Formula & Space group & System & Functional & Remark & Result \\
\hline
tetragonal LaIrSbO(100) slab & No. 129 & 6.3 Å film & vdW-DF-C09 & doubtful: it includes the strain energy of another functional's geometry & specific surface energy 1.5 J/m² \\
MnFeGe & Pmmn & - & DFT-r2SCAN & - & net magnetic moment μ 1.8 Bohr magnetons per atom \\
rhombohedral Hf$_3$Pd$_4$ & No. 148 & neutral point defect Hf$_{Pd}$ (14-fold site), 28-atom cell, Hf-rich & DFT-r2SCAN & - & E$_f$ 0.8 eV \\
cubic Rb$_2$MnHgCl$_6$(100) slab & No. 225 & 10.8 Å film & r2SCAN+rVV10 & not the ground state & net magnetic moment μ 0.5 Bohr magnetons per atom \\